MoF$_{5}$ on Si-terminated Mo$_{3}$Si(110) with 14.8 H atoms per nm² preadsorbed, in-plane cell area 1.35 nm² by rev-vdW-DF2 (remark: the layer rearranges into a higher form than its reference, and a lower one may exist; it may split as it lands) → nearest-neighbour distance from adsorbate Mo to surface Mo 2.49 Å, minimum bond length from adsorbed-species molybdenum to surface silicon 2.93 Å, minimum bond length from adsorbed-species fluorine to surface molybdenum 2.13 Å, minimum bond length from adsorbed-species fluorine to surface silicon 1.71 Å, longest molybdenum-fluorine bond length in the adsorbate 2.23 Å
the reaction HCO* → CH* + O* on Al/Cu-terminated θ-CuAl2(101) by r²SCAN+rVV10//rev-vdW-DF2 (remark: the same calculation in rev-vdW-DF2 missed its lab check; the surface itself rearranges) → activation barrier relative to the adsorbed reactant 0.13 eV
α-aluminum oxide, $\mathrm{Hf_{Al}}$–$\mathrm{Si_{Al}}$ pair, charge +1, spin 1/2, about C3 symmetry, nucleus: Al with 6 O at 1.81 to 2.01 Å, 3.8 Å from the atom with the most spin, mean of 3 alike by DD-PBE0 on HSE06 geometries (remark: this charge is never the stable one) → net unpaired spin inside the atomic Voronoi polyhedron 0.003 electrons
ZrO$_{2}$(-111) (monoclinic, clean surface), C atom (bonded to O and Co, and to O of the surface) of intact adsorbed dicobalt hexacarbonyl tert-butylacetylene, 0.75 nm⁻² coverage by r²SCAN ΔSCF on r²SCAN+rVV10 geometries (remark: not checked against measurements; at best metastable, as a reacted form is lower) → initial-state part of the C 1s shift (relative to C bonded to O and Co in gaseous CCTBA, a mean over 6 such atoms) 0.17 eV
α-quartz germania in No. 152, $\mathrm{Si_{Ge}}$–$\mathrm{Si_{Ge}}$ pair, q = 0, point group C1 by PBEsol at r²SCAN's lattice → ⟨d(Si–O)⟩ over 4 neighbours of the defect's second Si atom 1.635 Å, average Si–O bond length over 4 bonds to one of the two Si atoms in the defect 1.635 Å
zinc-blende GaP in F-43m, Mg on Ga's site next to a vacancy of P, charge -3, spin 1/2, about Cs symmetry, nucleus: P with 4 Ga at 2.35 to 2.51 Å, 2.51 Å from the atom with the most spin, mean of 2 alike by PBEsol on HSE06 geometries (remark: the isotropic part lacks core polarization; in a test radical the isotropic part was over 25% off the all-electron value) → isotropic ³¹P hyperfine coupling constant 224 MHz, dipolar ³¹P hyperfine coupling T (A∥ = A$_{iso}$ + 2T) 21.6 MHz
hafnon (hafnium orthosilicate), $\mathrm{Ni_{Hf}}$, charge 0, spin 1, about C1 symmetry, nucleus: O with 1 Si at 1.61 Å, 1 Ni at 2.04 Å and 1 Hf at 2.21 Å, 2.04 Å from the atom with the most spin by PBEsol on HSE06 geometries → isotropic part of the ¹⁷O hyperfine tensor -30.9 MHz, uniaxial hyperfine constant b of the oxygen-17 nucleus (A∥ = a + 2b) -4.50 MHz, quadrupolar coupling constant χ of oxygen-17 3.31 MHz, net unpaired spin inside the atomic Voronoi polyhedron 0.048 electrons
amorphous HfO$_{2}$ with 6.7 OH groups/nm², surface Hf atom (bonded to 7 O and H; 3.7 Å below the adsorbate-free surface's top heavy atom) beside intact adsorbed AlHMe2, 0.84 nm⁻² coverage by r²SCAN+rVV10 (remark: one small patch, and a learned potential made the glass) → shortest Hf–O bond length 2.08 Å, maximum Hf–O bond length 2.35 Å, bond length d(Hf-H) 2.08 Å
(Sr, W)-codoped t-ZrO$_{2}$ (P42/nmc) with dopants on 3.12% and 3.12% of cation sites, respectively, zero stress, one Zr$_{30}$SrWO$_{64}$ special quasirandom structure (SQS) by r²SCAN (remark: the same calculation in r2SCAN+rVV10 missed its lab check) → energy relative to the polar orthorhombic Pca2_1 phase 9.9 meV per formula unit
a bilayer of ZrSSe (Se-Zr-S from the bottom) on ZrS2 in AbC BcA stacking, sites lettered from the bottom, anions in capitals, strained to a common lattice by optB86b-vdW (remark: not checked against measurements) → absolute VBM position (referenced to the vacuum above) -5.885 eV, E$_{CBM}$ w.r.t. the vacuum above the top surface -5.447 eV
the product complex of the gas-phase abstraction Ru(C6H6)(chd) + F → Ru(cyclo[CH2CHCHCHCHCH])(C6H6) + HF, doublet; chd: 1,3-cyclohexadiene by ωB97X-D3(BJ) → interatomic distance R(C-H) for the bond cleaved during the reaction 2.26 Å, MBO of the C–H bond that breaks in the reaction 0.05, F–H separation for the bond created by the reaction 0.94 Å, MBO of the F–H bond that forms in the reaction 0.90
a shorted capacitor of polar (Pca21) Hf0.5Zr0.5O2 (001) between RuAl(110) electrodes, 10 cation planes thick, ordered alloy, CsCl-type RuAl strained to fit the film, abrupt single-domain model, polarization counted from cubic fluorite, at the interface that the polarization points away from by r²SCAN+rVV10 (remark: not checked against measurements) → N$_{contacts}$/A for Zr(film)–Ru(electrode) 6.3 per nm², shortest distance from a film zirconium atom to an electrode ruthenium atom 2.72 Å, mean separation of film Zr and electrode Ru atoms in contact across the interface 3.26 Å, N$_{contacts}$/A for Hf(film)–Ru(electrode) 6.3 per nm², shortest distance from a film hafnium atom to an electrode ruthenium atom 2.75 Å, mean separation of film Hf and electrode Ru atoms in contact across the interface 3.32 Å